Calculated properties

Task: estimate the DFT-r2SCAN result for BeAl2SiN4 in Pmn21.
Answer: magnetic moment 0.0 Bohr magnetons per atom